DFT results

Formula	Case	Method	Remark	Result
h-BN on monolayer MoS2	B atom (bonded to 3 N at 1.44 Å; 1.8 Å into the h-BN from the interface) in a stack	HSE06 ΔSCF on HSE06+D3(BJ) geometries	atoms' shifts narrowly missed their lab check; one small model of the interface	core-level B 1s binding-energy shift (relative to the mean line inside the h-BN) -0.08 eV
vacancy of W in free-standing monolayer WSSe (Janus 2H)	-	r2SCAN+rVV10	such values missed their lab check	ε(1-/2-) − E$_v$ 2.01 eV; E$_c$ − ε(1-/2-) -0.16 eV; ε(-1/-2) − E$_{vac}$ -3.65 eV